Au$_3$Bi$_2$CsNa$_2$ in R$\bar{3}$m
functional: rev-vdW-DF2
remark: doubtful: it relaxed to a cell whose proportions differ from the given one's by over 8%
average volume per atom: 29.1 Å^3/atom

Ga$_3$InSeTe$_3$ in P3m1, (0001) in-plane biaxial strain of +1.5%
functional: r2SCAN+D3(BJ)
elastic strain energy: 3.829 meV atom⁻¹
average in-plane stress (tensile positive): 1.317 GPa

Co$_5$MnSb in P4/mmm
functional: HSE
density of states within about 0.2 eV of the Fermi energy: 0.376 states/eV per atom
spin polarization near E$_F$: -20.09 %
maximum site-projected spin moment: 3.979 μ_B

AgAlZr$_2$ in P4/mmm, under uniaxial strain of +0.5% in the [110] direction
functional: EAM (force field)
remark: without LO-TO splitting
highest Γ-point phonon frequency: 233 cm⁻¹

AuCuPt$_2$ in I4/mmm, with the lattice vectors of Pt$_2$CuZn
functional: r²SCAN
resistivity ρ at 300 K: 8.6 uOhm cm

NaAu3ZrTe4 in P-43m
functional: r²SCAN
E$_{form}$: -0.55 eV/atom

InAlSe2 in I4/mcm
functional: MS2
average volume per atom: 25.3 Å^3/atom

SrSnP2O8 in C2/m
functional: BLYP+U
average ε$_∞$: 2.855
zero-frequency electronic refractive index (directional average): 1.690

Ba$_4$Zn in I4/mmm
functional: MS-PBEl
density of states within about 0.2 eV of the Fermi energy: 1.504 states/eV per atom

AsAuRb$_2$ in Cmcm
functional: HSE
remark: without LO-TO splitting
highest Γ-point phonon frequency: 205 cm⁻¹

FrHNi in Cmcm
functional: r²SCAN
wavenumber of the lowest-lying optical phonon at the Brillouin zone centre (negative if imaginary): 38.30 cm⁻¹

N$_2$NbY in P6$_3$/mmc, (0001) in-plane biaxial strain of +3%
functional: optB86b-vdW
average volume per atom: 12.6 Å^3/atom

Cu$_2$MgPd$_3$ in P$\bar{3}$m1
functional: MACE-MPA-0 (machine-learned potential)
Hill shear modulus: 44.73 GPa
Young's modulus (Voigt–Reuss–Hill average): 119.5 GPa
C$_{11}$: 189.6 GPa
C$_{12}$: 82.39 GPa
C$_{13}$: 83.93 GPa
C$_{33}$: 217.7 GPa

Ag$_6$Au$_2$SeTe$_3$ in R3
functional: GGA-PBEsol
average volume per atom: 23.5 Å^3/atom

Bi$_3$O$_2$S$_3$ in I4/mmm, (001) in-plane biaxial strain of +1.6%
functional: HSE06+D3(BJ)
remark: without LO-TO splitting
highest Γ-point phonon frequency: 555 cm⁻¹

C$_6$GeSi$_5$ in P$\bar{4}$m2
functional: r²SCAN
remark: doubtful
κ$_L$ along the c axis at 300 K: 119.2 W m-1 K-1

Ag$_4$NiPd in Pmmm
functional: GGA-PBEsol
E$_{form}$: 0.09 eV/atom

In3Ga2As4P in Cm
functional: HSE
E$_{form}$: -0.38 eV/atom

Ba$_3$O$_8$Ta$_2$ in R$\bar{3}$m
functional: MACE-MPA-0 (machine-learned potential)
C$_{11}$: 84.93 GPa
C$_{12}$: 43.50 GPa
C$_{13}$: 56.52 GPa
C$_{33}$: 163.3 GPa
C$_{44}$: -4.30 GPa

AuCuSb in F$\bar{4}$3m
functional: HSE
bulk modulus B$_0$: 89 GPa

Al$_2$N$_5$Sc$_2$Y in R3m
functional: GGA-PBEsol
average volume per atom: 10.6 Å^3/atom

AsNSr$_2$Zn in P2$_1$/m, with the lattice vectors of Ba$_2$ZnNAs
functional: HSE
calculated lowest direct bandgap: 1.020 eV

2H-niobium disulfide, (0001) in-plane biaxial strain of +2.4%
functional: BEEF-vdW
density of states within about 0.2 eV of the Fermi energy: 1.041 states/eV per atom
elastic strain energy: 15.24 meV atom⁻¹
average in-plane stress (tensile positive): 4.754 GPa

Mg3ZnSTe3 in R3m
functional: r²SCAN
hole eff. mass (directional harmonic avg.): 0.463 m₀